First-principles data

a-SiO2 with an OH site density of 4.1 sites/nm², reaction [CHO2]* + Mo(CO)6 → [CHO2]Mo(CO)5* + CO at a full inhibitor layer of HCOOH (bound by HCOOH + OH* → CHO2* + H2O; 4.1 per nm²), A = 1.45 nm² per cell by r2SCAN+rVV10 (remark: not checked against measurements; from a constrained structure, not a true saddle; one patch of a glass that a learned potential made; the slab has a lower form) → ΔETS (vs. separated reactants) 0.81 eV, Ea from the adsorbed state 1.36 eV